| compound | space group | method | minimum direct gap minus fundamental gap from HSE06 with spin-orbit coupling [eV] | HSE06 energy gap without minus with spin-orbit interaction [eV] |
|---|---|---|---|---|
| PbCdGeS4 | I-4 | HSE06 with spin-orbit coupling | 0.19 | 0.90 |
| CuHgI3 | C2221 | HSE06 with spin-orbit coupling | 0.00 | 0.25 |